First-principles data

When monoclinic Mg2Mo3F15 (space group P2/m) is calculated with r²SCAN, the calculated density is 3.17 g/cm^3, the energy relative to competing phases is 66 meV per atom and the cohesive energy is 4.63 eV/atom. When hexagonal V2FeB6 (space group P6/mmm) is calculated with GGA-PBE, the calculated density is 5.36 g/cm^3, the energy relative to competing phases is 63 meV per atom, the cohesive energy is 6.44 eV/atom and the density of states at the Fermi energy is 0.46 per eV per atom. When monoclinic KCr2F6 (space group P2_1/c) is calculated with r2SCAN+U, the calculated density is 3.38 g/cm^3 and the energy relative to competing phases is 1 meV per atom. We ran GGA-PBE on cubic FeVO4 (space group F-43m) and found that its calculated density is 2.03 g/cm^3 and its cohesive energy is 5.72 eV/atom. In experiments on FeVO4 (P-1), the density is 3.68 g/cm³. When paramontroseite VO2 is calculated with r²SCAN, the calculated density is 4.35 g/cm^3, the energy relative to competing phases is 68 meV per atom, the cohesive energy is 6.02 eV/atom and the density of states at the Fermi energy is 0.41 per eV per atom. Experiment gives it a density of 4 g/cm³ (paramontroseite, orthorhombic). Experiment gives VO2 (P21/c) a cohesive energy of 5.96 eV per atom (heats of formation). When tetragonal KW2O6 (space group P4/mmm) is calculated with GGA-PBEsol, the calculated density is 7.28 g/cm^3 and the density of states at the Fermi energy is 0.15 per eV per atom. When orthorhombic RbCu2F7 (space group Cmmm) is calculated with r²SCAN, the calculated density is 4.21 g/cm^3 and the cohesive energy is 3.45 eV/atom. When monoclinic MgNiP2O7 (space group C2) is calculated with r2SCAN+U, the calculated density is 3.66 g/cm^3 and the energy relative to competing phases is 1 meV per atom.